DFT results

PBEsol (partly with r²SCAN force constants) + T-matrix and Boltzmann transport gives substitutional Au on the C site in 4H-SiC (4H phase, 1×10²⁰ cm⁻³ defects on C h sites, charge state +1, without free-carrier scattering, orientationally averaged) (remark: the same calculation in r2SCAN missed its lab check on dopants that give free carriers; from a small supercell, whose images affect the defect strongly) a lattice thermal conductivity at 300 K with defect scattering from the mass difference only of 124 W m-1 K-1.

PBEsol (partly with r²SCAN force constants) + T-matrix and Boltzmann transport predicts that substitutional Ge on the Al site in α-Al2O3 (charge state -3, off-center Ge, free-carrier scattering neglected, defect concentration 1×10²⁰ cm⁻³, directionally averaged) (remark: the same calculation in r2SCAN missed its lab check on dopants that give free carriers; the defect's scattering is probably a little low; may not be converged in the phonon mesh) has a lattice thermal conductivity κL at 300 K including only the force-constant perturbation of the defect of 22.3 W m-1 K-1.

r²SCAN + T-matrix and Boltzmann transport gives substitutional P on the Al site in AlN (q = +2, without phonon-carrier scattering, orientational average) (remark: this method missed its lab check on dopants that give free carriers; the defect's scattering is probably a little low) a lattice thermal conductivity κL (300 K, 1e17 defects/cm³) of 344 W m-1 K-1, a phononic thermal conductivity at 300 K with 1 × 10¹⁸ defects per cubic centimeter of 343 W m-1 K-1, a κ_lat(300 K) at a defect concentration of 1×10¹⁹ cm⁻³ of 331 W m-1 K-1, a 300 K lattice thermal conductivity at a defect density of 1E20 cm-3 of 261 W m-1 K-1 and a lattice thermal conductivity at 300 K for a defect concentration of 1 × 10²¹ cm⁻³ of 140 W m-1 K-1.

r²SCAN + T-matrix and Boltzmann transport predicts that substitutional Mg on the In site in GaInZnO4 (space group R3m) (ordered approximant, -1 charged defect, excl. free-carrier scattering, directional avg.) (remark: this method missed its lab check on dopants that give free carriers; the defect's scattering is probably a little low; the real, disordered material conducts heat much less well) has a lattice thermal conductivity κL (300 K, 1e17 defects/cm³) of 24.8 W m-1 K-1, a phononic thermal conductivity at 300 K with 1 × 10¹⁸ defects per cubic centimeter of 24.7 W m-1 K-1, a κ_lat(300 K) at a defect concentration of 1×10¹⁹ cm⁻³ of 24.5 W m-1 K-1, a 300 K lattice thermal conductivity at a defect density of 1E20 cm-3 of 22.8 W m-1 K-1 and a lattice thermal conductivity at 300 K for a defect concentration of 1 × 10²¹ cm⁻³ of 15.8 W m-1 K-1.

r²SCAN + T-matrix and Boltzmann transport predicts that substitutional Zn on the Al site in cubic AlP (1×10²⁰ cm⁻³ of defects in the -1 charge state, neglecting phonon-carrier scattering) (remark: this method missed its lab check on dopants that give free carriers; the defect's scattering is probably a little low) has a phonon thermal conductivity kph at 300 K for a Casimir length of 20 nm of 11.1 W m-1 K-1, a phonon thermal conductivity kph at 300 K for a Casimir length of 100 nm of 22.6 W m-1 K-1 and a phonon thermal conductivity kph at 300 K for a Casimir length of 1000 nm of 38.4 W m-1 K-1.

HSE06 (partly with r²SCAN force constants) + T-matrix and Boltzmann transport gives an interstitial As atom in C (space group Fd-3m) (defect charge +2, spin moment 1 μB, phonon-electron scattering not included) (remark: the same calculation in r2SCAN missed its lab check on dopants that give free carriers; leaves out scattering by the defect's spin or reorientation; from a small supercell, whose images affect the defect strongly) a lattice thermal conductivity κL (300 K, 1e17 defects/cm³) of 2570 W m-1 K-1, a phononic thermal conductivity at 300 K with 1 × 10¹⁸ defects per cubic centimeter of 2270 W m-1 K-1, a κ_lat(300 K) at a defect concentration of 1×10¹⁹ cm⁻³ of 1320 W m-1 K-1 and a 300 K lattice thermal conductivity at a defect density of 1E20 cm-3 of 425 W m-1 K-1.

PBEsol (partly with r²SCAN force constants) + T-matrix and Boltzmann transport gives substitutional B on the P site in InP (1×10²⁰ cm⁻³ of defects in the -2 charge state, neglecting phonon-carrier scattering) (remark: the same calculation in r2SCAN missed its lab check on dopants that give free carriers) a lattice thermal conductivity at 300 K with defect scattering from the mass difference only of 48.0 W m-1 K-1.

HSE06 (partly with r²SCAN force constants) + T-matrix and Boltzmann transport predicts that substitutional Se on the N site in GaN (charge state +1, free-carrier scattering neglected, defect concentration 1 × 10²⁰ cm⁻³, directionally averaged) (remark: the same calculation in r2SCAN missed its lab check on dopants that give free carriers) has a lattice thermal conductivity at 300 K with defect scattering from the mass difference only of 166 W m-1 K-1.

r²SCAN + T-matrix and Boltzmann transport gives Hf on Si's site in beta-Si3N4 (space group P63/m) (neutral, 1e20 defects/cm³, averaged over directions) (remark: this method missed its lab check; this method makes the pure crystal's conductivity far too high) a phonon thermal conductivity kph at 300 K for a Casimir length of 20 nm of 16.8 W m-1 K-1, a phonon thermal conductivity kph at 300 K for a Casimir length of 100 nm of 28.6 W m-1 K-1 and a phonon thermal conductivity kph at 300 K for a Casimir length of 1000 nm of 38.9 W m-1 K-1.

PBEsol (partly with r²SCAN force constants) + T-matrix and Boltzmann transport gives Re on Si's site in zinc-blende GeSi (space group F-43m) (ordered model, charge -1, no free-carrier scattering) (remark: the same calculation in r2SCAN missed its lab check on dopants that give free carriers; the real, disordered material conducts heat much less well) a lattice thermal conductivity κL (300 K, 1e17 defects/cm³) of 107 W m-1 K-1, a phononic thermal conductivity at 300 K with 1 × 10¹⁸ defects per cubic centimeter of 96.4 W m-1 K-1, a κ_lat(300 K) at a defect concentration of 1×10¹⁹ cm⁻³ of 71.0 W m-1 K-1, a 300 K lattice thermal conductivity at a defect density of 1E20 cm-3 of 35.7 W m-1 K-1 and a lattice thermal conductivity at 300 K for a defect concentration of 1 × 10²¹ cm⁻³ of 12.4 W m-1 K-1.